First-principles data

Crystal; Symmetry; System; Theory; Remark; Result
zinc-blende AsGa; -; substitutional Sb impurity at the Ga site (Sb_Ga), net magnetization 0 μB (q = +2), 1 μB (q = +1); HISS + one-dimensional multiphonon theory with HSE06 coupling; "from an extrapolated curve; other routes probably dominate; such values missed their lab check badly, and real capture can be far faster"; direct multiphonon-emission cross section for conduction-band electron capture at 300 K, q = +2 4.4e-18 cm²
4H-CSi; -; As–Cl defect pair (As_Si–Cl_C), on the hexagonal C and hexagonal Si sites, magnetic moment 0 μB in the +2 charge state and 1 μB in the +1 state, metastable configuration at charge +2; r2SCAN + one-dimensional multiphonon theory with HSE06 coupling; "depends on the cell's size; other routes probably dominate; such values missed their lab check badly, and real capture can be far faster"; direct non-radiative multiphonon capture cross-section for holes at 300 K, defect initially in charge state +1 7.1e-23 cm²
α-Al2O3; R-3c; C on Al's site, net spin 2 μB at charge +3 and 1 μB at charge +2; DD-r2SCAN + one-dimensional multiphonon theory with HSE06 coupling; "the repulsion is overstated; such values missed their lab check badly, and real capture can be far faster"; direct non-radiative multiphonon capture cross-section for holes at 300 K, defect initially in charge state +2 2.2e-20 cm²
c-Si; -; Zn–O defect pair (Zn_Si–Oᵢ), net magnetization 1 μB (q = -1), 0 μB (q = -2); DD-r2SCAN + one-dimensional multiphonon theory with HSE06 coupling; "the pair isn't bound at some charges; one vibration describes it poorly; such values missed their lab check badly, and real capture can be far faster"; direct multiphonon-emission cross section for conduction-band electron capture at 300 K, q = -1 3.8e-16 cm²
monoclinic Ga₂O₃; -; F–vacancy defect pair (F_O–v_Ga), Ga site with 4 O neighbours at a mean 1.84 Å and O site with 3 Ga neighbours at a mean 1.91 Å, magnetic moment 1 μ_B at q = -1 and 0 μ_B at q = -2, metastable configuration at q = -1; DD-r2SCAN + one-dimensional multiphonon theory with HSE06 coupling; "the host also self-traps holes; from an extrapolated curve; other routes probably dominate; such values missed their lab check badly, and real capture can be far faster"; direct non-radiative multiphonon capture cross-section for holes at 300 K, defect initially in charge state -2 3.8e-17 cm²
beta-N₄Si₃; -; B–C defect pair (B_Si–C_Si), spin-polarized, total moment 2 μB at charge state +1 and 1 μB at charge state 0, not the lowest-energy structure but a metastable one at charge state +1; HISS + one-dimensional multiphonon theory with HSE06 coupling; such values missed their lab check badly, and real capture can be far faster; direct non-radiative multiphonon capture cross-section for holes at 300 K, defect initially in charge state 0 1.2e-14 cm²
MgO; Fm-3m; interstitial O, net spin 0 μB at charge 0 and 1 μB at charge -1; r2SCAN + one-dimensional multiphonon theory with HSE06 coupling; "one charge is never the lowest (negative U); other routes probably dominate; such values missed their lab check badly, and real capture can be far faster"; direct non-radiative multiphonon capture cross-section for holes at 300 K, defect initially in charge state -1 6.8e-18 cm²
C-type O₃Y₂; -; substitutional Fe impurity at the Y site (Fe_Y), Y site with 6 O ligands, mean bond length 2.28 Å, net spin moment 4 μB when the charge is -1 and 3 μB when it is -2, metastable geometry at charge -1; r2SCAN + one-dimensional multiphonon theory with HSE06 coupling; "a real capture probably passes through an excited state; such values missed their lab check badly, and real capture can be far faster"; direct multiphonon-emission cross section for conduction-band electron capture at 300 K, q = -1 2.3e-19 cm²
w-AlN; -; Ga–vacancy defect pair (Ga_Al–v_Al), net magnetization 2 μB (q = -1), 1 μB (q = -2); HISS + one-dimensional multiphonon theory with HSE06 coupling; "from an extrapolated curve; other routes probably dominate; such values missed their lab check badly, and real capture can be far faster"; direct non-radiative multiphonon capture cross-section for holes at 300 K, defect initially in charge state -2 7.2e-22 cm²
monoclinic HfO₂; P2₁/c; N–N defect pair (N_O–N_O), 3-fold Hf-coordinated O site (mean distance 2.08 Å) and 3-fold Hf-coordinated O site (mean distance 2.08 Å), total magnetic moment 1 μB for q = +1 and 0 μB for q = 0; HISS + one-dimensional multiphonon theory with HSE06 coupling; "it has rearranged away from the named sites; one charge is never the lowest (negative U); the host also self-traps holes; from an extrapolated curve; depends on where the coupling is taken; such values missed their lab check badly, and real capture can be far faster"; direct non-radiative multiphonon capture cross-section for holes at 300 K, defect initially in charge state 0 2.8e-22 cm²
wurtzite GaN; -; Be–Zn defect pair (Be_Ga–Zn_Ga), net magnetization 1 μB (q = +1), 0 μB (q = 0); HSE06 + one-dimensional multiphonon theory; "one charge is never the lowest (negative U); from an extrapolated curve; such values missed their lab check badly, and real capture can be far faster"; "direct non-radiative multiphonon capture cross-section for holes at 300 K, defect initially in charge state 0 8.4e-16 cm²; direct non-radiative multiphonon capture cross-section for holes at 150 K, defect initially in charge state 0 8.3e-16 cm²; direct non-radiative multiphonon capture cross-section for holes at 450 K, defect initially in charge state 0 8.6e-16 cm²; hole capture coefficient Cp at 300 K by direct multiphonon capture, initial charge state 0 8.4e-09 cm³/s; activation energy of the hole capture cross section near 300 K for charge state 0 0.00 eV"
HfO₄Zr; Pc; substitutional C impurity at the O site (C_O), at an O site coordinated by 2 Hf and 2 Zr (mean distance 2.19 Å), magnetic moment 0 μB in charge state +4 and 1 μB in charge state +3, metastable configuration in charge state +4; r2SCAN + one-dimensional multiphonon theory with HSE06 coupling; "it has rearranged away from the named sites; the host also self-traps holes; the repulsion is overstated; depends on where the coupling is taken; such values missed their lab check badly, and real capture can be far faster"; direct non-radiative multiphonon capture cross-section for holes at 300 K, defect initially in charge state +3 1.6e-18 cm²
anatase (O₂Ti); -; substitutional Al impurity at the Ti site (Al_Ti), net magnetization 2 μB (q = +1), 1 μB (q = 0); DD-r2SCAN + one-dimensional multiphonon theory with HSE06 coupling; "the same atoms are lower as another defect; the host also self-traps holes; from an extrapolated curve; such values missed their lab check badly, and real capture can be far faster"; direct non-radiative multiphonon capture cross-section for holes at 300 K, defect initially in charge state 0 1.2e-14 cm²
zinc-blende GeSi; -; B–vacancy defect pair (B_Si–v_Si), ordered-alloy cell, N↑ − N↓ equivalent to 1 μB with defect charge 0 and 2 μB with defect charge -1; r2SCAN + one-dimensional multiphonon theory with HSE06 coupling; "the spin is unsure; the carrier changes its orbital on the way; from an extrapolated curve; other routes probably dominate; such values missed their lab check badly, and real capture can be far faster"; direct non-radiative multiphonon capture cross-section for holes at 300 K, defect initially in charge state -1 2.8e-17 cm²
rutile GeO2; P42/mnm; Cr on Ge's site, net spin 1 μB at charge +1 and 2 μB at charge 0; HSE06 + one-dimensional multiphonon theory; "other routes probably dominate; depends on where the coupling is taken; such values missed their lab check badly, and real capture can be far faster"; "direct non-radiative multiphonon capture cross-section for holes at 300 K, defect initially in charge state 0 1.7e-19 cm²; direct non-radiative multiphonon capture cross-section for holes at 150 K, defect initially in charge state 0 1.7e-19 cm²; direct non-radiative multiphonon capture cross-section for holes at 450 K, defect initially in charge state 0 2.1e-19 cm²; hole capture coefficient Cp at 300 K by direct multiphonon capture, initial charge state 0 1.7e-12 cm³/s; activation energy of the hole capture cross section near 300 K for charge state 0 0.01 eV"
zinc-blende ZnS; F-43m; vacancy of Zn, net spin 1 μB at charge -1 and 0 μB at charge -2; r2SCAN + one-dimensional multiphonon theory with HSE06 coupling; "one charge is never the lowest (negative U); less sure for a partly filled level; from an extrapolated curve; other routes probably dominate; such values missed their lab check badly, and real capture can be far faster"; direct non-radiative multiphonon capture cross-section for holes at 300 K, defect initially in charge state -2 5.6e-17 cm²
cubic Sc2O3; Ia-3; Zr on Sc's site, on the Sc site with 6 O neighbours at a mean 2.12 Å, net spin 0 μB at charge +1 and 1 μB at charge 0; DD-r2SCAN + one-dimensional multiphonon theory with HSE06 coupling; "one charge is never the lowest (negative U); from an extrapolated curve; other routes probably dominate; such values missed their lab check badly, and real capture can be far faster"; direct multiphonon-emission cross section for conduction-band electron capture at 300 K, q = +1 3.8e-14 cm²
monoclinic O₂Zr; P2₁/c; substitutional Sn impurity at the Zr site (Sn_Zr), net magnetization 1 μB (q = -1), 0 μB (q = -2); DD-r2SCAN + one-dimensional multiphonon theory with HSE06 coupling; "one charge is never the lowest (negative U); from an extrapolated curve; such values missed their lab check badly, and real capture can be far faster"; direct multiphonon-emission cross section for conduction-band electron capture at 300 K, q = -1 3.3e-16 cm²
InGaZnO4; P2/m; N on O's site next to Zn on Ga's site, with its cations ordered, on the O site with 1 Ga + 3 In neighbours at a mean 2.15 Å, net spin 1 μB at charge +3 and 2 μB at charge +2, in a metastable form at charge +2; HISS + one-dimensional multiphonon theory with HSE06 coupling; "it has rearranged away from the named sites; an unsure charge correction; from an extrapolated curve; near or past the s-wave limit, so it only shows fast capture; such values missed their lab check badly, and real capture can be far faster"; direct multiphonon-emission cross section for conduction-band electron capture at 300 K, q = +3 1.1e-12 cm²
wurtzite OZn; P6₃mc; substitutional As impurity at the O site (As_O), net magnetization 1 μB (q = +4), 0 μB (q = +3); HISS + one-dimensional multiphonon theory with HSE06 coupling; "it has rearranged away from the named sites; one charge is never the lowest (negative U); the same atoms are lower as another defect; an unsure charge correction; the repulsion is overstated; such values missed their lab check badly, and real capture can be far faster"; direct non-radiative multiphonon capture cross-section for holes at 300 K, defect initially in charge state +3 8.6e-23 cm²
alpha-quartz O₂Si; -; C–H defect pair (C_Si–Hᵢ), spin-polarized, total moment 0 μB at charge state +1 and 1 μB at charge state 0, not the lowest-energy structure but a metastable one at charge state 0; HSE06 + one-dimensional multiphonon theory; "one charge is never the lowest (negative U); one vibration describes it poorly; depends on where the coupling is taken; such values missed their lab check badly, and real capture can be far faster"; "direct non-radiative multiphonon capture cross-section for holes at 300 K, defect initially in charge state 0 9.1e-22 cm²; direct non-radiative multiphonon capture cross-section for holes at 150 K, defect initially in charge state 0 7e-22 cm²; direct non-radiative multiphonon capture cross-section for holes at 450 K, defect initially in charge state 0 2.4e-21 cm²; hole capture coefficient Cp at 300 K by direct multiphonon capture, initial charge state 0 5.2e-15 cm³/s; activation energy of the hole capture cross section near 300 K for charge state 0 0.04 eV"
sinoite (N₂OSi₂); -; substitutional P impurity at the Si site (P_Si), net magnetization 1 μB (q = 0), 0 μB (q = -1); HISS + one-dimensional multiphonon theory with HSE06 coupling; "one charge is never the lowest (negative U); it has rearranged away from the named sites; one vibration describes it poorly; such values missed their lab check badly, and real capture can be far faster"; direct multiphonon-emission cross section for conduction-band electron capture at 300 K, q = 0 9.6e-15 cm²
tetragonal SrTiO3; I4/mcm; Ag on Ti's site, net spin 1 μB at charge 0 and 2 μB at charge -1; r2SCAN + one-dimensional multiphonon theory with HSE06 coupling; "one charge is never the lowest (negative U); depends on the cell's size; may include a distortion of the host itself; other routes probably dominate; such values missed their lab check badly, and real capture can be far faster"; direct non-radiative multiphonon capture cross-section for holes at 300 K, defect initially in charge state -1 1.1e-15 cm²